## glassy InGaZnO4, O atom (bonded to 2 In and 2 Zn at 1.89 to 2.21 Å), defect-free quenched configuration #3
DFT (r2SCAN) results
remark: such values missed their lab check; a learned potential made the glass
quadrupole coupling C_Q of ¹⁷O: 2.49 MHz
field-gradient asymmetry η: 0.71

## La atom inserted into amorphous Al2SiO5, defect charge +3, E_F at mid-gap, mean over cells (lowest-energy site in each)
DD-PBE0 on r2SCAN geometries results
remark: not checked against measurements; a learned potential made the glass
solution energy (against a free La atom): -9.09 eV

## SiO2 in a low-density amorphous state, one H2O molecule, one amorphous cell, at the diffusion path's bottleneck, nearest atom 3.04 Å from its center in the gas-free matrix, minimum penetrant–matrix distance H–O 2.51 Å
transition-state theory on r2SCAN+rVV10 results
remark: not checked against measurements; the glass is a bond-switching model; may hold only below about 10^5 Pa; one of the path's saddles is unconfirmed, so the barrier may be too low; a lower path may be missing; uncertain by an order of magnitude or more; a real film may be far more permeable
log10 of the permeability in mol/(m s Pa) (that cell's, dilute gas, 25 °C): -10.0

## reaction Se(CF3)2(g) → Se(CF3)(g) + CF3(g)
r2SCAN-D4//ωB97X-D3(BJ) results
remark: not checked against measurements
bond dissociation energy at 0 K: 2.57 eV

## clean Cu(111), reaction Si(nBu)(OH)3 → C4H11O3Si* + H* (by O-H scission; Si(nBu)(OH)3 = butyltrihydroxysilane), 0.88 nm² surface unit cell
rev-vdW-DF2//r2SCAN+rVV10 results
remark: r2SCAN+rVV10 missed its lab check on barriers; crowded by its periodic images
activation barrier (from the adsorbed state): 0.98 eV
transition-state energy (relative to the separated reactants): 0.16 eV

## the reaction 15/2 Cu(s) + Si2H6(g) → 1/2 Cu15Si4(s) + 3 H2(g)
rev-vdW-DF2 results
remark: not checked against measurements
electronic reaction energy: -1.09 eV
reaction free energy with each gas at 1 bar (200 °C): -2.24 eV
reaction free energy with each gas at 1 bar (300 °C): -2.45 eV
reaction free energy with each gas at 1 bar (400 °C): -2.66 eV

## a-InGaZnO (In:Ga:Zn = 1:3:6), O atom (bonded to 1 In and 3 Zn; 2.99 Å from the defect) at an O vacancy holding one H (charge -1; as H on metal; the missing O was bonded to 1 Ga and 3 Zn; nearest metals Zn at 1.4 Å, Zn at 1.4 Å, Zn at 1.6 Å, Zn at 3.4 Å and Zn at 3.4 Å)
LAK on r2SCAN geometries results
remark: such values missed their lab check; a learned potential made the glass; metals trap two of the electrons, and in HSE06 such forms are almost never as stable as charge +1; the sign means little, as η is near 1
quadrupole coupling C_Q of ¹⁷O: -1.78 MHz

## gaseous HfOI2⁺, doublet, cation of: diiodooxohafnium
ωB97X-D3(BJ) results
Hf-O distance: 1.710 Å
Hf-I distance (center to ligand): 2.719 Å
I-Hf-I angle: 73 degrees
I-Hf-O angle: 109 degrees

## the reaction Ti(cyclo[CCHCHCHCH])(Cp)* → Ti(Cp)* + cyclo[CCHCHCHCH]* on Al-terminated Al3Ti(110)
r2SCAN+rVV10//rev-vdW-DF2 results
remark: the same calculation in rev-vdW-DF2 missed its lab check
activation barrier from the adsorbed reactant: 0.53 eV

## NH3-assisted Al-O hydrolysis step in aqueous etching of Al2O3 (modeled by the Al(OH)2(H2O)-OAl(OH)2(H2O) cluster), extra explicit H2O: 3, etchant: 1 mol/L, reaction type: hydrolysis
PBE0-D3(BJ)/SMD//B3LYP-D4 results
remark: this method missed its lab check; includes the metal's uptake of water; the metal may hold too few waters; forms with a further bridge, which can be much lower, were left out
Gibbs energy of the reactant complex relative to the separated reactants (25 °C): -43.5 kJ/mol
Gibbs energy of the transition state relative to the separated reactants (Al-O breaks, 25 °C): -1.0 kJ/mol
Gibbs energy of the product complex relative to the separated reactants (25 °C): -28.2 kJ/mol

## 4H-SiC (P63mc), vacancy of Si next to interstitial H, 4H polytype, charge 0, spin 3/2, on the hexagonal site of Si, about C3v symmetry, nucleus: C with 4 Si at 1.88 to 1.89 Å, 2.91 Å from the atom with the most spin, mean of 6 alike
r2SCAN on HSE06 geometries results
remark: a state with opposed spins is lower; not HSE06's ground state
net spin on the atom (in its Voronoi cell): 0.047 electrons

## amorphous In-Ga-Zn oxide (In:Ga:Zn = 3:1:2), In atom (with a share of the trapped electrons; neighbours O at 2.11, 2.13 and 2.25 Å; nearest metal Zn at 2.76 Å; 2.4 Å from the defect) at interstitial H (charge -1; as a hydroxyl; nearest metals Zn at 2.2 Å, In at 2.4 Å, In at 2.6 Å, In at 2.7 Å and Ga at 3.0 Å)
LAK ΔSCF on r2SCAN geometries results
remark: not checked against measurements; a learned potential made the glass; metals trap two of the electrons, and in HSE06 such forms are almost never as stable as charge +1; without the cell's charged background, about 0.2 eV higher per unit of positive charge
core-level In 3d binding-energy shift (relative to its element's mean in the defect-free film): -0.63 eV